First-principles data

Q: What does HSE06-D3(BJ)//r2SCAN+rVV10 with a CCSD(T) cluster correction give for the etch step (*O)3Si(OH) + H2O(g) + NH3(g) → (*O)2Si(OH)2 + *OH + NH3(g) (H2O breaking the Si-O back bond, with NH3 as the proton's relay) on amorphous SiO$_{2}$ with a surface OH density of 4.1 nm⁻² (Si site with initial Si-O bond lengths of 1.59, 1.62, 1.64 and 1.65 Å, cleavage of the 1.62 Å bond, 1.45 nm² surface cell) (remark: not checked against measurements; one patch of a glass that a learned potential made; one site of one small amorphous model; the surface is metastable, as it has a lower form)?
A: The total binding energy of the two coadsorbed reactants relative to the free molecules and surface (negative if bound) is -1.48 eV, the reaction energy from separated reactants to separated products is 0.27 eV and the E(adsorbed products) − E(separated reactants) is -0.48 eV.

Task: estimate the rev-vdW-DF2//r2SCAN+rVV10 result for the etch step (*Si)(*SiH)2SiH + HF(g) + HF(g) → (*Si)(*SiH)2SiF + HF(g) + H2(g) (HF replacing H, with a second HF as the proton's relay) on H-terminated Si(110) (one H per surface Si atom) (1.25 nm² surface cell) (remark: not checked against measurements).
Answer: total binding energy of the two coadsorbed reactants relative to the free molecules and surface (negative if bound) -0.48 eV, reaction energy from separated reactants to separated products -0.98 eV, E(adsorbed products) − E(separated reactants) -1.31 eV and combined desorption energy of the two volatile products 0.33 eV